Q: What does DFT-r2SCAN give for orthorhombic MoFe3 [Cmcm] (remark: doubtful)?
A: The net magnetic moment is 1.50 μB per atom.

Task: estimate the DFT-r2SCAN result for tetragonal Ti4CoCu8Al3 [P4/mmm] (at 12 GPa).
Answer: density of states within about 0.4 eV of the Fermi level 0.531 states/eV per atom, spin polarisation near the Fermi level 2.54 % and largest spin moment on one atom 1.711 μB